Simulation summary

With MACE-MPA-0 (machine-learned potential), we obtain for LuZrTi2P2 (I4mm) (+1.5% biaxial strain in the (001) plane) an energy relative to the unstrained structure of 6.535 meV per atom and a half-trace of the in-plane stress tensor (compression negative) of 3.917 GPa.
Calculations on InVO4-III ([100] axis strained by +1.6%, remaining dimensions unchanged) with PBEsol yield an energy relative to the unstrained structure of 2.151 meV per atom and a σ_uniaxial (tensile > 0) of 3.152 GPa.
With PET-OMat-S (machine-learned potential), we obtain for V8Au (I4/mmm) (+2% biaxial strain in the (001) plane, other dimensions held) an energy relative to the unstrained structure of 12.90 meV per atom and a half-trace of the in-plane stress tensor (compression negative) of 7.098 GPa.
Calculations on MgCN2 (R-3m) (+2% biaxial strain in the (0001) plane) with MACE-MPA-0 (machine-learned potential) yield an energy relative to the unstrained structure of 6.078 meV per atom and a half-trace of the in-plane stress tensor (compression negative) of 4.035 GPa.
Calculations on In5NP3As (Imm2) (-3% uniaxial strain along [100], other dimensions held) with r²SCAN+D3(BJ) yield an energy relative to the unstrained structure of 9.329 meV per atom and a σ_uniaxial (tensile > 0) of -4.330 GPa.
With SevenNet-l3i5 (machine-learned potential), we obtain for Sn7C (Pm) (+1.8% [001]/[010] shear strain) an energy relative to the unstrained structure of 0.306 meV per atom and a shear stress σs of 0.173 GPa.
Calculations on Li3TaSe2Te2 (Cmm2) ([010] axis strained by +1.5%, remaining dimensions unchanged) with PET-OMat-S (machine-learned potential) yield an energy relative to the unstrained structure of 0.369 meV per atom and a σ_uniaxial (tensile > 0) of 0.229 GPa.
With vdW-DF2, we obtain for Sr2AsCl (R-3m) ((0001)-plane biaxial strain: +2%) an energy relative to the unstrained structure of 4.544 meV per atom and a half-trace of the in-plane stress tensor (compression negative) of 1.165 GPa.
Calculations on tetragonal SrC2 (I4/mmm) ((001)-plane biaxial strain: -3%) with PBEsol yield an energy relative to the unstrained structure of 14.65 meV per atom and a half-trace of the in-plane stress tensor (compression negative) of -4.367 GPa.
With PBEsol, we obtain for In4AlPAs4 (Imm2) (uniaxial strain ε = +1% along [100]) an energy relative to the unstrained structure of 0.658 meV per atom and a σ_uniaxial (tensile > 0) of 0.795 GPa.
With r²SCAN, we obtain for GaAl2As2Sb (Imm2) ((010)-plane biaxial strain: +1.2%) an energy relative to the unstrained structure of 3.197 meV per atom and a half-trace of the in-plane stress tensor (compression negative) of 1.713 GPa.
With r²SCAN+rVV10, we obtain for MgCd2Zn2O5 (R3m) ((10-10)-plane biaxial strain: -1%) an energy relative to the unstrained structure of 1.386 meV per atom and a half-trace of the in-plane stress tensor (compression negative) of -1.643 GPa.
With HSE06, we obtain for α-Sn ((110)-plane biaxial strain: +1%) an energy relative to the unstrained structure of 2.026 meV per atom and a half-trace of the in-plane stress tensor (compression negative) of 0.917 GPa.
Calculations on Ga7N2P2As3 (R3m) ((0001)-plane biaxial strain: +0.75%) with GFN1-xTB (tight binding) yield an energy relative to the unstrained structure of 1.014 meV per atom and a half-trace of the in-plane stress tensor (compression negative) of 1.048 GPa.
With r²SCAN, we obtain for antifluorite Li2Te (-1.5% biaxial strain in (001), no Poisson relaxation) an energy relative to the unstrained structure of 2.152 meV per atom and a half-trace of the in-plane stress tensor (compression negative) of -1.029 GPa.
With PBEsol+D3, we obtain for ZnInAsSe (R3m) ((0001)-plane biaxial strain: +0.5%) an energy relative to the unstrained structure of 0.478 meV per atom and a half-trace of the in-plane stress tensor (compression negative) of 0.589 GPa.
With PET-MAD-S 1.6 (machine-learned potential), we obtain for anatase TiO2 (I41/amd) (+1.5% shear strain between [100] and [001]) an energy relative to the unstrained structure of 0.296 meV per atom and a shear stress σs of 0.569 GPa.
Calculations on Cs3Rb2CuSb2 (R-3m) (+3% [0001]/[11-20] shear strain) with rev-vdW-DF2 yield an energy relative to the unstrained structure of 0.520 meV per atom and a shear stress σs of 0.130 GPa.
With rigid-ion Morse (force field), we obtain for Zr3GeO8 (I-42m) (+2% biaxial strain in (110), no Poisson relaxation) an energy relative to the unstrained structure of 12.92 meV per atom and a half-trace of the in-plane stress tensor (compression negative) of 8.682 GPa.
Calculations on InGaPAs (P3m1) (+1.6% biaxial strain in (10-10), no Poisson relaxation) with GFN1-xTB (tight binding) yield an energy relative to the unstrained structure of 5.871 meV per atom and a half-trace of the in-plane stress tensor (compression negative) of 2.326 GPa.
With r²SCAN, we obtain for HfZr2C3 (P3m1) (-1.6% biaxial strain in the (0001) plane) an energy relative to the unstrained structure of 6.588 meV per atom and a half-trace of the in-plane stress tensor (compression negative) of -4.143 GPa.
With PET-OMAD-S (machine-learned potential), we obtain for galena (PbS) (Fm-3m) (-1% biaxial strain in the (111) plane) an energy relative to the unstrained structure of 0.885 meV per atom and a half-trace of the in-plane stress tensor (compression negative) of -0.562 GPa.
Calculations on ordered Ga0.25Al0.75N (Amm2) (-1.5% biaxial strain in (001), no Poisson relaxation) with r²SCAN yield an energy relative to the unstrained structure of 7.568 meV per atom and a half-trace of the in-plane stress tensor (compression negative) of -7.439 GPa.
Calculations on LaNiO2 (P4/mmm) (-3% biaxial strain in the (100) plane) with HSE06 (remark: doubtful) yield an energy relative to the unstrained structure of 23.83 meV per atom and a half-trace of the in-plane stress tensor (compression negative) of -10.26 GPa.